Relaxed structures from a DFT study of Os on Al's site at the 1/2⟨110⟩ 60° dislocation in Al (Fm-3m)

They can include metastable forms and reference structures, such as a clean host or a free molecule. Learned potentials proposed many of the starting structures, and made any amorphous part.

The defect in the dipole's cell (Al629Os), relaxed in PBEsol with the first 420 atoms held:
630
Lattice="43.3893 0 -0.7098 1.2841 27.7781 0.7352 0 0 8.5178" pbc="T T T"
Al 42.283 10.453 -0.291
Al 39.009 12.646 -0.262
Al 24.313 5.518 -0.17
Al 40.767 8.048 -0.192
Al 37.442 10.248 -0.186
Al 34.174 12.468 -0.155
Al 36.067 0.99 -0.058
Al 32.639 3.179 -0.118
Al 37.671 3.33 -0.068
Al 29.294 5.449 -0.14
Al 34.268 5.519 -0.109
Al 39.254 5.678 -0.104
Al 26.018 7.792 -0.125
Al 30.944 7.769 -0.119
Al 21.109 7.94 -0.125
Al 35.867 7.873 -0.133
Al 27.684 10.086 -0.096
Al 32.569 10.109 -0.125
Al 22.811 10.21 -0.08
Al 41.154 1.187 -0.003
Al 42.734 3.523 -0.03
Al 2.209 8.272 0.344
Al 3.698 10.674 0.251
Al 0.896 5.864 0.652
Al 2.873 1.386 0.794
Al 4.491 3.717 0.83
Al 39.265 24.295 0.781
Al 44.328 24.488 0.819
Al 40.845 26.63 0.753
Al 41.233 19.77 0.943
Al 42.745 22.14 0.854
Al 8.019 1.49 0.991
Al 42.991 15.171 1.014
Al 39.718 17.365 1.043
Al 13.153 1.408 1.09
Al 9.747 3.768 1.118
Al 6.125 5.994 1.135
Al 41.42 12.756 1.096
Al 38.171 14.949 1.142
Al 14.944 3.61 1.175
Al 21.814 5.596 1.242
Al 43.195 8.152 1.166
Al 39.868 10.345 1.187
Al 36.594 12.546 1.214
Al 35.153 3.246 1.332
Al 31.78 5.468 1.298
Al 36.758 5.592 1.316
Al 16.768 5.804 1.251
Al 41.759 5.77 1.322
Al 11.492 6.012 1.274
Al 28.48 7.762 1.299
Al 33.406 7.808 1.298
Al 23.559 7.853 1.292
Al 18.676 8.045 1.302
Al 38.322 7.954 1.264
Al 13.914 8.303 1.338
Al 25.244 10.131 1.331
Al 30.127 10.079 1.312
Al 35.008 10.167 1.269
Al 38.609 1.086 1.392
Al 40.196 3.424 1.367
Al 9.278 8.399 1.398
Al 20.391 10.314 1.353
Al 15.6 10.571 1.396
Al 17.28 12.84 1.433
Al 10.841 10.766 1.463
Al 12.485 13.056 1.479
Al 14.131 15.335 1.505
Al 9.285 15.421 1.545
Al 15.8 17.611 1.541
Al 2.543 26.828 1.519
Al 4.59 8.361 1.597
Al 6.091 10.733 1.584
Al 7.673 13.087 1.55
Al 4.438 15.35 1.617
Al 1.169 17.57 1.647
Al 6.042 17.709 1.586
Al 10.927 17.733 1.557
Al 2.744 19.945 1.594
Al 12.593 20.028 1.586
Al 7.667 20.05 1.58
Al 4.342 22.299 1.57
Al 14.298 22.302 1.631
Al 9.317 22.37 1.6
Al 5.97 24.639 1.578
Al 7.621 26.969 1.622
Al 2.851 12.971 1.67
Al 10.992 24.67 1.651
Al 12.698 26.944 1.728
Al 1.298 10.569 1.763
Al 1.9 3.621 2.147
Al 38.295 26.529 2.14
Al 0.314 1.288 2.159
Al 3.465 5.945 2.217
Al 41.802 24.394 2.223
Al 43.389 26.731 2.198
Al 5.437 1.463 2.298
Al 43.678 19.864 2.326
Al 40.24 22.048 2.268
Al 7.12 3.751 2.441
Al 43.83 12.869 2.449
Al 42.132 17.473 2.403
Al 38.805 19.665 2.425
Al 15.714 1.298 2.523
Al 10.59 1.477 2.476
Al 42.283 10.453 2.548
Al 40.58 15.061 2.495
Al 17.508 3.488 2.596
Al 12.357 3.721 2.583
Al 40.767 8.048 2.648
Al 39.009 12.646 2.577
Al 32.639 3.179 2.722
Al 29.294 5.449 2.7
Al 24.312 5.518 2.669
Al 34.268 5.519 2.73
Al 19.304 5.694 2.663
Al 39.254 5.678 2.736
Al 14.176 5.92 2.684
Al 8.78 6.023 2.666
Al 26.018 7.792 2.714
Al 30.943 7.769 2.72
Al 21.109 7.94 2.714
Al 35.867 7.873 2.706
Al 16.274 8.166 2.736
Al 27.684 10.086 2.743
Al 32.569 10.109 2.714
Al 37.442 10.248 2.653
Al 34.174 12.468 2.684
Al 36.067 0.99 2.781
Al 41.154 1.187 2.837
Al 37.671 3.33 2.771
Al 42.734 3.523 2.809
Al 11.592 8.408 2.785
Al 22.811 10.21 2.76
Al 17.988 10.436 2.791
Al 13.221 10.698 2.846
Al 19.672 12.708 2.832
Al 6.946 8.365 2.88
Al 8.466 10.761 2.934
Al 14.886 12.964 2.875
Al 10.078 13.096 2.929
Al 16.541 15.235 2.907
Al 11.711 15.399 2.942
Al 5.264 13.044 3.023
Al 6.861 15.402 2.995
Al 3.602 17.651 3.031
Al 8.484 17.739 2.988
Al 13.367 17.689 2.969
Al 5.204 20.01 3.003
Al 15.051 19.967 3.008
Al 10.131 20.057 3.002
Al 1.852 22.226 2.984
Al 6.83 22.35 3.002
Al 11.806 22.353 3.037
Al 3.457 24.572 2.968
Al 8.481 24.676 3.034
Al 5.082 26.911 2.983
Al 3.698 10.674 3.091
Al 2.017 15.271 3.087
Al 13.506 24.626 3.097
Al 10.161 26.978 3.105
Al 2.209 8.272 3.184
Al 15.237 26.868 3.173
Al 0.896 5.864 3.491
Al 2.873 1.386 3.633
Al 39.265 24.295 3.62
Al 40.845 26.63 3.592
Al 4.491 3.717 3.669
Al 42.745 22.14 3.694
Al 44.328 24.488 3.658
Al 8.019 1.49 3.83
Al 41.233 19.77 3.782
Al 13.153 1.408 3.929
Al 41.42 12.756 3.935
Al 42.991 15.171 3.853
Al 39.718 17.365 3.882
Al 14.944 3.61 4.014
Al 9.747 3.768 3.958
Al 6.125 5.994 3.974
Al 43.195 8.152 4.005
Al 39.868 10.345 4.027
Al 38.171 14.949 3.981
Al 31.78 5.468 4.137
Al 21.814 5.596 4.082
Al 16.768 5.804 4.09
Al 11.492 6.012 4.114
Al 28.48 7.762 4.138
Al 33.406 7.808 4.137
Al 23.559 7.853 4.131
Al 18.676 8.045 4.142
Al 38.322 7.954 4.104
Al 35.008 10.167 4.108
Al 36.594 12.546 4.053
Al 38.609 1.086 4.231
Al 35.153 3.246 4.171
Al 40.196 3.424 4.206
Al 36.758 5.592 4.155
Al 41.759 5.77 4.161
Al 13.914 8.303 4.177
Al 9.278 8.399 4.238
Al 25.244 10.131 4.17
Al 30.127 10.079 4.152
Al 20.391 10.314 4.192
Al 15.6 10.571 4.235
Al 10.841 10.766 4.302
Al 17.28 12.84 4.272
Al 12.485 13.056 4.318
Al 14.131 15.335 4.344
Al 4.59 8.361 4.436
Al 6.091 10.733 4.423
Al 7.673 13.087 4.389
Al 9.285 15.421 4.384
Al 15.8 17.611 4.38
Al 6.042 17.709 4.425
Al 10.927 17.733 4.397
Al 2.744 19.945 4.433
Al 12.593 20.028 4.425
Al 7.667 20.05 4.419
Al 4.342 22.299 4.409
Al 9.317 22.37 4.44
Al 5.97 24.639 4.417
Al 2.543 26.828 4.358
Al 2.851 12.971 4.509
Al 4.438 15.35 4.456
Al 1.169 17.57 4.487
Al 14.298 22.302 4.47
Al 10.992 24.67 4.49
Al 7.621 26.969 4.461
Al 1.298 10.569 4.602
Al 12.698 26.944 4.567
Al 0.314 1.288 4.998
Al 1.9 3.621 4.986
Al 38.295 26.529 4.98
Al 43.389 26.731 5.037
Al 5.437 1.463 5.137
Al 3.465 5.945 5.056
Al 40.24 22.048 5.107
Al 41.802 24.394 5.062
Al 42.132 17.473 5.243
Al 43.678 19.864 5.165
Al 10.59 1.477 5.316
Al 7.12 3.751 5.281
Al 43.83 12.869 5.289
Al 40.58 15.061 5.334
Al 38.805 19.665 5.265
Al 15.714 1.298 5.362
Al 17.508 3.488 5.436
Al 12.357 3.721 5.422
Al 42.283 10.453 5.387
Al 39.009 12.646 5.417
Al 29.294 5.449 5.539
Al 24.312 5.518 5.508
Al 19.304 5.694 5.502
Al 14.176 5.92 5.523
Al 8.78 6.023 5.506
Al 35.867 7.873 5.545
Al 40.767 8.048 5.487
Al 37.442 10.248 5.493
Al 34.174 12.468 5.523
Al 36.067 0.99 5.62
Al 32.639 3.179 5.561
Al 37.671 3.33 5.61
Al 42.734 3.523 5.648
Al 34.268 5.519 5.57
Al 39.254 5.678 5.575
Al 26.018 7.792 5.553
Al 30.944 7.769 5.56
Al 21.109 7.94 5.553
Al 16.274 8.166 5.576
Al 11.592 8.408 5.624
Al 27.684 10.086 5.582
Al 32.569 10.109 5.554
Al 22.811 10.21 5.599
Al 17.988 10.436 5.63
Al 41.154 1.187 5.676
Al 6.946 8.365 5.72
Al 13.221 10.698 5.685
Al 19.672 12.708 5.671
Al 14.886 12.964 5.714
Al 16.541 15.235 5.746
Al 8.466 10.761 5.773
Al 10.078 13.096 5.768
Al 6.861 15.402 5.835
Al 11.711 15.399 5.781
Al 8.484 17.739 5.827
Al 13.367 17.689 5.809
Al 5.204 20.01 5.842
Al 15.051 19.967 5.847
Al 10.131 20.057 5.841
Al 1.852 22.226 5.823
Al 6.83 22.35 5.841
Al 3.457 24.572 5.807
Al 5.082 26.911 5.823
Al 3.698 10.674 5.93
Al 5.264 13.044 5.863
Al 2.017 15.271 5.926
Al 3.602 17.651 5.871
Al 11.806 22.353 5.877
Al 13.506 24.626 5.936
Al 8.481 24.676 5.873
Al 10.161 26.978 5.945
Al 2.209 8.272 6.023
Al 15.237 26.868 6.012
Al 0.896 5.864 6.33
Al 40.845 26.63 6.432
Al 2.873 1.386 6.472
Al 4.491 3.717 6.508
Al 42.745 22.14 6.533
Al 39.265 24.295 6.459
Al 44.328 24.488 6.497
Al 41.233 19.77 6.622
Al 8.019 1.49 6.669
Al 42.991 15.171 6.692
Al 39.718 17.365 6.722
Al 13.153 1.408 6.769
Al 9.747 3.768 6.797
Al 6.125 5.994 6.814
Al 43.195 8.152 6.845
Al 41.42 12.756 6.775
Al 38.171 14.949 6.82
Al 14.944 3.61 6.853
Al 21.814 5.596 6.921
Al 16.768 5.804 6.929
Al 38.322 7.954 6.943
Al 35.008 10.167 6.948
Al 39.868 10.345 6.866
Al 36.594 12.546 6.893
Al 35.153 3.246 7.01
Al 40.196 3.424 7.046
Al 31.78 5.468 6.976
Al 36.758 5.592 6.995
Al 41.759 5.77 7
Al 11.493 6.012 6.953
Al 28.48 7.762 6.977
Al 33.406 7.808 6.976
Al 23.559 7.853 6.971
Al 18.676 8.045 6.981
Al 13.914 8.303 7.016
Al 25.244 10.131 7.01
Al 30.127 10.079 6.991
Al 20.391 10.314 7.032
Al 38.609 1.086 7.071
Al 9.278 8.399 7.077
Al 15.6 10.571 7.074
Al 10.841 10.766 7.142
Al 17.28 12.84 7.112
Al 7.673 13.087 7.228
Al 12.485 13.056 7.157
Al 14.131 15.335 7.183
Al 9.285 15.421 7.223
Al 15.8 17.611 7.219
Al 10.927 17.733 7.236
Al 4.342 22.299 7.248
Al 2.543 26.828 7.197
Al 4.59 8.361 7.275
Al 6.091 10.733 7.262
Al 2.851 12.971 7.348
Al 4.438 15.35 7.295
Al 1.169 17.57 7.326
Al 6.042 17.709 7.265
Al 2.744 19.945 7.273
Al 12.593 20.028 7.264
Al 7.667 20.05 7.258
Al 14.298 22.302 7.31
Al 9.317 22.37 7.279
Al 5.97 24.639 7.256
Al 10.992 24.67 7.33
Al 7.621 26.969 7.301
Al 1.298 10.569 7.442
Al 12.698 26.944 7.406
Al 0.314 1.288 7.838
Al 1.9 3.621 7.826
Al 38.295 26.529 7.819
Al 3.465 5.945 7.895
Al 40.24 22.048 7.947
Al 41.802 24.394 7.901
Al 43.389 26.731 7.876
Al 5.437 1.463 7.977
Al 43.678 19.864 8.005
Al 7.12 3.751 8.12
Al 43.83 12.869 8.128
Al 42.132 17.473 8.082
Al 38.805 19.665 8.104
Al 15.714 1.298 8.202
Al 10.59 1.477 8.155
Al 40.58 15.061 8.174
Al 17.508 3.488 8.275
Al 12.357 3.721 8.262
Al 19.304 5.694 8.341
Al 8.78 6.023 8.345
Al 14.176 5.92 8.362
Al 16.274 8.166 8.415
Al 11.592 8.408 8.464
Al 17.988 10.436 8.47
Al 13.221 10.698 8.524
Al 19.672 12.708 8.511
Al 6.946 8.365 8.559
Al 8.466 10.761 8.613
Al 14.886 12.964 8.553
Al 10.078 13.096 8.607
Al 16.541 15.235 8.586
Al 11.711 15.399 8.621
Al 13.367 17.689 8.648
Al 3.457 24.572 8.647
Al 5.264 13.044 8.702
Al 6.861 15.402 8.674
Al 3.602 17.651 8.71
Al 8.484 17.739 8.667
Al 5.204 20.01 8.681
Al 15.051 19.967 8.687
Al 10.131 20.057 8.68
Al 1.852 22.226 8.663
Al 6.83 22.35 8.681
Al 11.806 22.353 8.716
Al 8.481 24.676 8.713
Al 5.082 26.911 8.662
Al 2.017 15.271 8.766
Al 13.506 24.626 8.776
Al 10.161 26.978 8.784
Al 15.237 26.868 8.852
Al 25.89 0.858 -0.295
Al 30.96 0.803 -0.182
Al 27.613 3.143 -0.205
Al 22.578 3.283 -0.242
Al 29.322 12.398 -0.081
Al 30.951 14.71 -0.081
Al 24.485 12.503 -0.042
Al 26.142 14.816 -0.013
Al 27.803 17.131 0.012
Al 29.498 19.299 0.046
Al 24.815 19.631 0.14
Al 32.365 21.783 0.195
Os 26.676 21.899 0.198
Al 28.573 23.945 0.261
Al 23.528 24.284 0.281
Al 25.386 26.427 0.344
Al 30.517 26.26 0.404
Al 34.053 24.054 0.63
Al 35.706 26.417 0.662
Al 37.707 21.958 0.8
Al 23.351 0.975 1.106
Al 18.261 1.185 1.106
Al 36.424 19.538 1.131
Al 28.423 0.821 1.156
Al 25.103 3.199 1.187
Al 20.046 3.381 1.174
Al 34.942 17.127 1.222
Al 33.498 0.882 1.307
Al 30.125 3.126 1.255
Al 26.808 5.466 1.259
Al 31.751 12.407 1.308
Al 33.357 14.763 1.282
Al 26.896 12.43 1.359
Al 22.08 12.605 1.393
Al 28.536 14.736 1.374
Al 23.756 14.902 1.432
Al 30.197 17.005 1.381
Al 31.749 19.436 1.429
Al 18.954 15.12 1.47
Al 25.448 17.24 1.466
Al 20.648 17.406 1.518
Al 27.149 19.6 1.488
Al 29.309 21.684 1.521
Al 22.413 19.7 1.566
Al 17.508 19.872 1.585
Al 24.372 21.945 1.592
Al 19.284 22.12 1.635
Al 26.121 24.113 1.641
Al 31.245 23.919 1.711
Al 21.046 24.353 1.704
Al 16.018 24.547 1.695
Al 27.949 26.313 1.765
Al 22.838 26.56 1.775
Al 17.771 26.762 1.767
Al 33.097 26.279 1.973
Al 35.143 21.866 2.08
Al 36.691 24.197 2.149
Al 25.892 0.885 2.54
Al 20.807 1.076 2.527
Al 37.326 17.242 2.544
Al 27.618 3.144 2.633
Al 22.579 3.281 2.597
Al 35.769 14.839 2.632
Al 30.971 0.816 2.656
Al 32.557 17.069 2.733
Al 34.067 19.443 2.723
Al 29.319 12.403 2.759
Al 24.483 12.503 2.798
Al 30.947 14.709 2.76
Al 26.14 14.799 2.822
Al 27.802 17.097 2.84
Al 21.352 15.001 2.871
Al 23.052 17.295 2.917
Al 29.425 19.357 2.895
Al 18.23 17.503 2.952
Al 24.769 19.562 2.988
Al 19.955 19.774 2.996
Al 32.423 21.805 3.035
Al 26.878 21.878 2.955
Al 21.787 22.035 3.051
Al 16.79 22.218 3.057
Al 28.751 24.052 3.124
Al 23.624 24.227 3.104
Al 18.536 24.445 3.123
Al 30.533 26.286 3.233
Al 25.399 26.446 3.188
Al 20.308 26.657 3.188
Al 34.082 24.065 3.465
Al 35.709 26.421 3.499
Al 37.709 21.96 3.643
Al 23.352 0.97 3.948
Al 18.261 1.184 3.945
Al 28.433 0.822 3.998
Al 25.102 3.195 4.028
Al 20.045 3.382 4.012
Al 36.425 19.543 3.971
Al 30.129 3.13 4.097
Al 26.806 5.463 4.096
Al 31.75 12.407 4.147
Al 33.356 14.764 4.12
Al 34.938 17.131 4.06
Al 33.508 0.89 4.151
Al 26.898 12.436 4.201
Al 22.077 12.599 4.233
Al 28.538 14.742 4.216
Al 30.185 17.029 4.216
Al 23.751 14.898 4.271
Al 18.951 15.115 4.31
Al 25.443 17.186 4.315
Al 31.716 19.466 4.257
Al 20.652 17.401 4.358
Al 27.113 19.543 4.376
Al 22.377 19.684 4.412
Al 17.515 19.876 4.426
Al 29.559 21.753 4.412
Al 24.35 21.929 4.455
Al 19.289 22.123 4.477
Al 26.183 24.131 4.509
Al 21.067 24.351 4.538
Al 16.02 24.547 4.533
Al 31.368 23.986 4.565
Al 27.971 26.359 4.609
Al 22.858 26.542 4.607
Al 17.77 26.764 4.605
Al 33.112 26.297 4.812
Al 35.133 21.869 4.921
Al 36.688 24.198 4.992
Al 25.894 0.877 5.388
Al 20.808 1.078 5.359
Al 22.579 3.281 5.436
Al 37.324 17.244 5.383
Al 30.972 0.816 5.5
Al 27.619 3.144 5.475
Al 35.767 14.84 5.472
Al 29.319 12.402 5.599
Al 24.483 12.501 5.637
Al 30.949 14.711 5.594
Al 32.551 17.075 5.568
Al 34.062 19.445 5.554
Al 26.141 14.794 5.669
Al 21.352 15.002 5.712
Al 27.806 17.093 5.69
Al 29.416 19.375 5.749
Al 23.052 17.292 5.764
Al 18.231 17.504 5.789
Al 24.77 19.566 5.808
Al 19.956 19.775 5.844
Al 32.401 21.799 5.89
Al 26.861 21.905 5.935
Al 21.786 22.034 5.891
Al 16.79 22.217 5.897
Al 28.764 24.055 5.922
Al 23.617 24.231 5.959
Al 18.538 24.444 5.957
Al 25.405 26.44 6.027
Al 20.306 26.659 6.025
Al 30.541 26.285 6.085
Al 34.054 24.064 6.309
Al 35.703 26.418 6.342
Al 37.704 21.96 6.481
Al 28.425 0.816 6.841
Al 23.355 0.969 6.786
Al 18.26 1.187 6.783
Al 36.419 19.544 6.81
Al 30.126 3.125 6.936
Al 25.104 3.195 6.87
Al 20.048 3.381 6.852
Al 26.807 5.467 6.938
Al 34.94 17.129 6.899
Al 33.498 0.882 6.99
Al 26.896 12.429 7.041
Al 31.752 12.406 6.986
Al 33.356 14.765 6.959
Al 22.081 12.604 7.074
Al 28.538 14.733 7.06
Al 23.756 14.898 7.11
Al 30.193 17.014 7.052
Al 31.751 19.43 7.08
Al 18.954 15.12 7.151
Al 25.45 17.23 7.16
Al 20.65 17.405 7.196
Al 27.142 19.61 7.267
Al 22.413 19.701 7.257
Al 17.508 19.872 7.267
Al 29.293 21.712 7.308
Al 24.369 21.958 7.322
Al 19.283 22.12 7.32
Al 31.238 23.928 7.418
Al 26.131 24.122 7.39
Al 21.046 24.353 7.376
Al 16.018 24.547 7.372
Al 22.833 26.564 7.44
Al 17.771 26.762 7.444
Al 27.96 26.308 7.452
Al 33.097 26.281 7.655
Al 35.115 21.867 7.757
Al 36.682 24.194 7.829
Al 20.805 1.077 8.201
Al 37.326 17.242 8.221
Al 35.768 14.838 8.311
Al 32.56 17.064 8.41
Al 34.067 19.437 8.399
Al 21.356 15.008 8.552
Al 23.051 17.297 8.597
Al 18.23 17.508 8.629
Al 19.975 19.783 8.679
Al 21.83 22.043 8.73
Al 16.785 22.219 8.737
Al 18.537 24.446 8.8
Al 20.297 26.665 8.866
